Simulation summary

crystal; symmetry; case; method; result
Sn2TiBiO6; Fm-3m, #225; -; DFT-PBEsol; cell volume per atom 14 Å^3/atom
Mg2SSe; R-3m; -; DFT-PBEsol; cell volume per atom 19 Å^3/atom
ordered Ge0.75Si0.25O2; C2, #5; (010) biaxial strain, ε = +0.8%; DFT-PBE; cell volume per atom 16 Å^3/atom
In3P2As; Cc, #9; under uniaxial strain of -1% in the [001] direction; PBE0@PBE; calculated energy band gap 1.6 eV